First-principles data

Calculations on the Zn5SSe3Te (11-20) surface (R3m) (6.0 Å film) with HSE yield an ionization energy of 6.17 eV.